When the reaction O-SiH2(NMe2)* + H2O → O-SiH2(OH)* + HNMe2 (co-reactant's ligand exchange; following O-H* + SiH2(NMe2)2 → O-SiH2(NMe2)* + HNMe2; the grafted Si is bonded to one O of the surface) on α-cristobalite SiO2(101) with 4.9 single silanols per nm² (1.63 nm² cell) is calculated with transition-state theory on HSE06-D3(BJ)//r2SCAN+rVV10 with a CCSD(T) cluster correction (remark: r2SCAN+rVV10 missed its lab check on barriers), the log10 of the pseudo-first-order rate constant (s⁻¹) for reaction of a free site with the gas at 1 Torr and 100 °C is -1.0, the log10 of the pseudo-first-order rate constant (s⁻¹) for reaction of a free site with the gas at 1 Torr and 200 °C is -0.6, the log10 of the pseudo-first-order rate constant (s⁻¹) for reaction of a free site with the gas at 1 Torr and 300 °C is -0.4, the log10 of the pseudo-first-order rate constant (s⁻¹) for reaction of a free site with the gas at 1 Torr and 400 °C is -0.2, the base-10 log of the elementary-step rate constant, in s⁻¹, from the adsorbed initial state at 100 °C is 1.5 and the base-10 log of the elementary-step rate constant, in s⁻¹, from the adsorbed initial state at 200 °C is 3.6.
We ran HSE06 on a C atom occupying an O lattice site complexed with a vacancy on the O sublattice in m-hafnium(IV) oxide (on the O site with 4 Hf neighbours at a mean 2.20 Å and the O site with 3 Hf neighbours at a mean 2.08 Å, net spin 0 μB at charge +2 and 1 μB at charge +1, in a metastable form at charge +1) (remark: it has rearranged away from the named sites; one charge is never the lowest (negative U); one vibration describes it poorly; the host also self-traps holes; such values missed their lab check) and found that its emission FWHM at 0 K for hole capture in charge state +1 is 0.49 eV.